HSE06 predicts that a neutral missing Al atom (site 1 of 5) in Al5P4As (Cm, no. 8) (50-atom cell, chemical potentials of the pure elements) (remark: doubtful: it includes the strain energy of another functional's geometry) has a formation enthalpy of 5.3 eV.